According to r2SCAN meta-GGA, H interstitial in amorphous Ga-Zn-O (Ga:Zn = 2:1) (defect charge -1, Ga–H bond of 1.57 Å, H to nearest O 2.52 Å) (remark: a learned potential made the glass; this method's wavenumbers just missed their lab check) has a highest harmonic wavenumber of H of 1865 cm-1 and a Bader charge of H of -0.40 e.
At the PBEsol ΔSCF on r²SCAN+rVV10 geometries level, a surface Si atom (bonded to 3 N, and to C of the adsorbate; 0.1 Å below the adsorbate-free surface's top heavy atom) beside reacted CH4 (split into CH3 (on Si) and H (on N)) on clean β-Si3N4(0001) surface (coverage 0.67 × 10¹⁴ cm⁻²) (remark: its lab check passed, but had no case like this; the surface is metastable, as it has a lower form; other products may be lower) shows a core-level Si 2p3/2 binding energy (from the vacuum level of the adsorbate-free surface, calibrated to one measured line) of 105.91 eV and a core-level Si 2p3/2 binding-energy shift (relative to the substrate's own line) of -0.81 eV.
At the HSE06 hybrid DFT level, polar orthorhombic HfO2 with both Sn substitution (3.12% of cation sites) and uncompensated O-site vacancies (1.56% of O sites) (stress-free, Hf31SnO63 SQS supercell, one configuration) (remark: not checked against measurements) shows a lattice constant a of 5.257 Å, a lattice constant b of 5.028 Å and a lattice constant c of 5.072 Å.
According to r²SCAN with half a core hole, an O atom (neighbours Ga at 1.90 Å (which has 4 O), Zn at 2.14 Å (4 O), In at 2.18 Å (4 O), Zn at 2.22 Å (4 O); 2.51 Å from the defect) at an O vacancy (charge +2; the missing O was bonded to 1 Ga and 3 Zn; nearest metals Zn at 2.1 Å, Zn at 2.1 Å, Ga at 2.1 Å, Zn at 2.3 Å and Ga at 3.1 Å) in amorphous InGaZnO4 (remark: such values missed their lab check; a learned potential made the glass) has a shift of the onset of the O K-edge absorption (relative to the same atom without the defect) of 0.03 eV and a shift of the centroid of the O K-edge absorption (relative to the same atom without the defect) of -0.49 eV.
According to r²SCAN on HSE06 geometries, H at an interstitial site (H_{i}) in α-aluminium oxide (R-3c, #167) (charge 0, spin 1/2, about S6 symmetry, nucleus: Al with 6 O at 1.85 to 1.97 Å, 5.51 Å from the atom with the most spin, mean of 6 alike) (remark: this charge is never the stable one) has a quadrupole coupling eQVzz/h of ²⁷Al of 1.89 MHz and a net spin on the atom (in its Voronoi cell) of 0.000 electrons.
According to r²SCAN+rVV10//rev-vdW-DF2, the reaction MoHCp2* → MoCp2* + H* on Mo/Si-terminated tetragonal MoSi2(110) (remark: this method puts whole depositions too far uphill) has a reaction energy (each species adsorbed separately) of 0.00 eV.
According to GGA-PBEsol, non-polar orthorhombic (Pbcn) HfO2 with Y on 6.25% of the cation sites, Ce on 3.12% of the cation sites and compensating vacancies on 1.56% of the O sites (stress-free, one quasi-random Hf29Y2CeO63 cell) has a shortest edge of the pseudocubic cell of 4.980 Å, a middle edge of the pseudocubic cell of 5.209 Å and a longest edge of the pseudocubic cell of 5.660 Å.
At the r²SCAN+rVV10 level, the reaction MoF6 → MoF4* + F* + F* (in which further bonds part too) on clean Mo(110) (simulation cell cross-section 1.12 nm²) (remark: not checked against measurements; other bonds change too) shows a reaction energy (from the separated reactants to the adsorbed products, with the surface annealed) of -6.08 eV.
At the r²SCAN + T-matrix and Boltzmann transport level, As on N's site in wurtzite AlN (P63mc) (neutral, 1e20 defects/cm³, averaged over directions) (remark: this method missed its lab check) shows a lattice thermal conductivity at 200 K of 192 W/(m K), a lattice thermal conductivity at 400 K of 107 W/(m K) and a lattice thermal conductivity at 600 K of 76.8 W/(m K).
According to HSE06 + transition-state theory with r²SCAN prefactors, V_O in amorphous In-Ga-Zn-O (In:Ga:Zn = 2:3:1 at. ratio) (model 3 (174 atoms/cell)) (remark: a learned potential made the glass; not checked against measurements) has a log10 of the defect's diffusivity in cm²/s (at 100 °C, Fermi level at the conduction band minimum, with trapping at charge 0) of -20.7, a log10 of the defect's diffusivity in cm²/s (at 200 °C, Fermi level at the conduction band minimum, with trapping at charge 0) of -16.9, a log10 of the defect's diffusivity in cm²/s (at 300 °C, Fermi level at the conduction band minimum, with trapping at charge 0) of -14.4 and a log10 of the defect's diffusivity in cm²/s (at 400 °C, Fermi level at the conduction band minimum, with trapping at charge 0) of -12.7.
According to scalar-relativistic r²SCAN, an isolated pair of neutral Ne and Cl atoms (lowest electronic state found, spin-unrestricted) (remark: spin-contaminated, so the true ground state's may differ) has a net number of unpaired spins (0.35 Å apart) of 1 and a net number of unpaired spins (0.4 Å apart) of 1.
At the r²SCAN+rVV10 level, a single Mo adatom on one layer of pseudomorphic Rh on Ru(0001) (remark: this method missed its lab check on metal adatoms; the added element's arrangement is assumed) shows an adsorption energy from the free atom (negative if bound) of -4.320 eV.
At the PBEsol ΔSCF on r²SCAN+rVV10 geometries level, an F atom (bonded to Si of the surface) of reacted BF3 (split into BF2 (on O) and F (on Si)) on amorphous SiO2 bearing 4.1 OH groups per square nanometer (coverage 0.69 × 10¹⁴ cm⁻²) (remark: not checked against measurements; one small patch, and a learned potential made the glass; the surface is metastable, as it has a lower form; other products may be lower) shows a core-level F 1s binding-energy shift (relative to F bonded to B in gaseous BF3) of -1.61 eV.
According to r2SCAN meta-GGA, fcc Cu(110) roughened by a half-monolayer strip of its own atoms between two straight steps (inter-step distance around 14.3 Å, slab cross-section 72 Å²) (remark: not checked against measurements) has a fraction of reflected electrons that keep their in-plane wavevector of 0.39 and a fraction of electrons reflected into another band of 0.00.
At the ωB97X-D3(BJ) level, gaseous SiCpH (name: (cyclopentadienyl)hydridosilicon) shows a zero-point energy of 2.487 eV.
At the PBEsol ΔSCF on HSE06 geometries level, an O atom (bonded to 2 Si at 1.59 to 1.63 Å with an angle of 127°; 1.6 Å from the defect's centre; 2.8 Å into the amorphous SiO2 from the interface at the Si face (0001) of 4H-SiC) at a Si dangling bond (backed by three O) (charge +1; 4.3 Å into the amorphous SiO2 from the interface at the Si face (0001) of 4H-SiC) in a stack of SiO2 on the polar faces of 4H-SiC (remark: atoms' shifts narrowly missed their lab check; one small model of the interface) shows a core-level O 1s binding-energy shift (relative to the same atom without the defect) of 1.49 eV, an initial-state part of the O 1s shift (relative to the same atom without the defect) of 1.41 eV and a final-state (screening) part of the O 1s shift (relative to the same atom without the defect) of 0.08 eV.